- TiN(111), with a full layer of F in the places of the next N, recoil ejection of N from the surface, 17.59 eV N recoil perpendicular to and away from the surface, site 2.45 Å below the outermost atom, 6 N–Ti surface bonds, cell area 0.93 nm², 0 K, one run: r²SCAN molecular dynamics perpendicular kinetic energy E⊥ of N at 37.02 fs 1.89 eV, perpendicular kinetic energy E⊥ of N at 48.81 fs 1.17 eV, perpendicular kinetic energy E⊥ of N at 60.76 fs 0.87 eV, perpendicular kinetic energy E⊥ of N at 77.08 fs 0.71 eV
- initially clean Cu(111) with 18.2 N atoms added per nm², recoil ejection of N from the surface, outward normal impulse on an outermost nitrogen atom bound to the surface via 4 copper neighbors, recoil energy 6.513 eV, one trajectory in a 0.66 nm² simulation cell at 0 K: r²SCAN molecular dynamics perpendicular kinetic energy E⊥ of N at 5.82 fs 5.56 eV, perpendicular kinetic energy E⊥ of N at 12.54 fs 3.51 eV, perpendicular kinetic energy E⊥ of N at 19.73 fs 1.97 eV, perpendicular kinetic energy E⊥ of N at 31.34 fs 1.15 eV, perpendicular kinetic energy E⊥ of N at 45.14 fs 0.86 eV, perpendicular kinetic energy E⊥ of N at 60.3 fs 0.73 eV